DFT results

* single oxygen vacancy flanked by 2 N that substitute for 2 O, near the interface of amorphous SiO2 on amorphous InGaZnO4, depth in a-InGaZnO4 = 1.3 Å, relative to interface 1: TASK (remark: one site in one model; the glass itself may hold the carrier; the defect moves or rebonds away from this site; a nearby site is lower; a lower state of another sort isn't counted; includes a wider rearrangement of the stack; an unsure charge correction; the same calculation in HSE06 missed its lab check) transition level above valence band of amorphous InGaZnO4 (+4/+3) 0.20 eV
* O vacancy with added H near the amorphous HfO2/amorphous InGaZnO4 interface, depth in a-HfO2 = 1.1 Å, relative to interface 1: HISS (remark: one site in one model; one charge is only metastable; the passivant doesn't stay bonded at the defect; a nearby site is lower; a lower state of another sort isn't counted; includes a wider rearrangement of the stack; the same calculation in HSE06 missed its lab check) transition level above valence band of amorphous InGaZnO4 (+3/+1) 4.05 eV
* missing O atom near the interface of amorphous Al2O3 with amorphous InGaZnO4, depth in a-InGaZnO4 = 6.6 Å, relative to interface 2: TASK (remark: one site in one model; a metastable level in HSE06; includes a wider rearrangement of the stack; the same calculation in HSE06 missed its lab check) transition level above valence band of amorphous InGaZnO4 (+1/0) 1.45 eV